Calculations on a (010)-oriented ordered Ge0.5Si0.5O2 surface in P21/c, #14 (10.9 Å film) with PBE+D3 yield an electron affinity of 5.54 eV.

With PBEsol, we obtain for a (010)-oriented ordered Hf0.5Zr0.5O2 surface in P21/m, #11 (5.4 Å film) (remark: doubtful: the cell's symmetry or starting geometry may have kept it from a lower structure) an electron affinity of 2.28 eV.